Computed values

Crystal; Symmetry; Theory; Absorption cross section per particle volume (C_abs/V) for a small sphere immersed in water, 400 to 700 nm [μm²/μm³]; Absorption cross section per particle volume (C_abs/V) for a small sphere immersed in water, 700 to 1350 nm [μm²/μm³]
Sr2MgAu3Ge4; P-4m2; r2SCAN meta-GGA; 21; 7.4